At the PBEsol level, Ac4Cd4As3PO4 (I4mm) shows a mean atomic volume of 21.1 A^3/atom.

According to DD-RSH-CAM, the Zn_Al defect (site 1 of 2) in ordered Ga0.4Al0.6N (I4/mmm) (on 1 of 15 sublattice sites) (remark: doubtful) has a net magnetic moment of the simulation cell (spin only) of 0.500 μB and a maximum atom-resolved spin moment of 0.095 μB.